Compound & System & Method & Remark & Result \\
\hline
aniline adsorbed on hydroxylated α-Al2O3(0001), with 15.3 bridging OH per nm² & coverage 0.73 per nm², intact & RPBE-D3//r2SCAN+rVV10 & not checked against measurements & adsorption energy (negative if bound) -0.74 eV \\
graphene-adsorbed H$_2$O$_2$ (free-standing sheet, no substrate) & coverage 0.77 per nm², intact & RPBE-D3//r2SCAN+rVV10 & - & adsorption energy (negative if bound) -0.18 eV \\
NH$_2$ on the (0001) face of β-Si$_3$N$_4$ with surface densities of 6.0 nm⁻² F and 6.0 nm⁻² NH & coverage 0.67 per nm², intact & rev-vdW-DF2//r2SCAN+rVV10 & not checked against measurements & adsorption energy (negative if bound) -0.34 eV \\
COS adsorbate on a bare m-HfO$_2$($\bar{1}$11) slab & coverage 0.76 per nm², intact & r2SCAN+rVV10 & not checked against measurements & adsorption energy (negative if bound) -1.44 eV \\
hydroxylated anatase TiO$_2$(001) (4.7 terminal OH per nm²) with adsorbed MoOCl$_4$ & coverage 0.78 per nm², intact & RPA@PBEsol//r2SCAN+rVV10 & not checked against measurements; the real surface's reconstruction is left out & adsorption energy (negative if bound) -1.04 eV \\
Ta((CH3)3CN)(N(CH3)2)3 adsorbed on Al-terminated Al3Ta(110) & - & rev-vdW-DF2 & this method missed its lab check & adsorption energy (negative if bound) -2.58 eV; formation energy (against Ta(s), CH4(g), NH3(g) and H2(g)) 5.18 eV \\
MgCp2 adsorbed on Mo(110), with half a layer of O in threefold hollows (2×1) & coverage 0.89 per nm², intact & rev-vdW-DF2 & not checked against measurements; partly dissociated, with a bond stretched by over 18% & adsorption energy (negative if bound) -1.65 eV \\
SiF4 adsorbed on Si(100)-(2×1), with one Cl on each dimer atom & coverage 0.85 per nm², intact & r2SCAN+rVV10 & not checked against measurements & adsorption energy (negative if bound) -0.18 eV \\